{"compound": "NiPtAl4", "space_group": "Pmmn", "system": "2 + 2 superlattice", "method": "DFT-r2SCAN", "ΔH_f [eV atom⁻¹]": -0.71}